Computed values

Within BEEF-vdW, As_Si in GeLa2Ni2Si (space group P4mm, no. 99) (substitution level 1/4) is found to have a density of electronic states g(E) within roughly 0.4 eV on either side of the Fermi level of 0.892 states/eV per atom.
Ga_In in spinel CdIn2O4 (substitution level 1/16) was studied in r²SCAN, where its cell parameter a equals 9.163 Å, its average nearest-neighbor distance at the 6-coordinate dopant site equals 2.032 Å and its atomic volume change ΔΩ/Ω_0 equals -1.228 %.
Within GAM, a neutral Al vacancy (next to 1 Br) in Al2Te2ClBr (space group Cm) (36-atom cell, from the pure elements) (remark: doubtful: it includes the strain energy of another functional's geometry) is found to have a defect formation enthalpy ΔH_f of 1.79 eV.
Sn substituting for V in V3S4 (space group P63/m) (1 in 12) was studied in HSE06, where its substitution energy E_sub equals 4.11 eV.
A thin (110)-oriented layer of CoPdTiZr (thickness: approx. 8 Å, indexing: ordered cell, substitution: Ni for outermost Co) was studied in HSE06, where its work function Φ equals 3.79 eV.
The (010) surface of SnSiGe2 (space group Pmc21) (7.1 Å film, hydrogen-capped) was studied in optB86b-vdW, where its VBM depth below vacuum equals 4.46 eV.
A (11-20) slab of CrCsTe2 (space group R-3m, no. 166) (film thickness 4.1 Å) was studied in PBEsol+SOC, where its magnetization M equals 0.75 μB/atom.
A (0 1 0) slab of GeNiTa (space group Pnma, no. 62) (film thickness 3.7 Å) was studied in HSE06, where its work function Φ equals 4.50 eV.
Within r²SCAN, Ta_Zr (13-fold site) in CoIn2Zr6 (space group P-62m, no. 189) (substitution level 1/18) is found to have a substitution energy E_sub of 0.96 eV.
Ag3CsP2Rb2 (space group R-3m, no. 166) was studied in HSE06, where its calculated band-gap energy equals 2.07 eV.
A (0 0 1) slab of Co5Pt2 (space group C2/m, no. 12) (film thickness 17.1 Å) was studied in r²SCAN (remark: doubtful: it includes the strain energy of another functional's geometry), where its surface energy per unit area equals 2.03 J/m^2.
Within r²SCAN, Cu2GeS2Se (space group Cc, no. 9) is found to have a D_calc of 4.919 g/cc, a mean NN distance of 2.268 Å, a cell parameter a of 6.552 Å, a b of 11.41 Å, a cell length c of 6.546 Å and a conventional unit cell angle β of 108.9 degrees.
Rb2IBrF2 (space group Cmcm) was studied in r2SCAN-L, where its orientationally averaged effective hole mass (harmonic average) equals 1.838 m₀.
Neutral V_Si (site 5 of 5) in Ge4Si5Sn3 (space group Pm, no. 6) (pure-element reservoirs, 24-atom supercell) was studied in TPSS (remark: doubtful: it includes the strain energy of another functional's geometry), where its defect formation enthalpy ΔH_f equals 1.07 eV.
Within r²SCAN, a neutral Nb vacancy (site 3 of 3) in HfNb6AlC4 (space group P-6m2) (48-atom cell) is found to have a density of electronic states g(E) within roughly 0.4 eV on either side of the Fermi level of 0.464 states/eV per atom.
Within N12, Nb substituting for Sc in Sc4RuIr3 (space group I4/mmm) (1 in 16) is found to have a density of electronic states g(E) within roughly 0.4 eV on either side of the Fermi level of 0.285 states/eV per atom.